Computed values

Sc2MnAlC [P4/mmm] was studied in LDA (remark: doubtful: it includes the strain energy of another functional's geometry), where its mixing energy relative to Mn3AlC and Sc3AlC in the Pm-3m structure equals -84.32 meV atom⁻¹. Al2C2MnSc5 [I4/mmm, no. 139] was studied in PBEsol (remark: doubtful: the cell and its end members may not have kept one structure), where its mixing energy relative to Mn3AlC and Sc3AlC in the Pm-3m structure equals 73.26 meV atom⁻¹.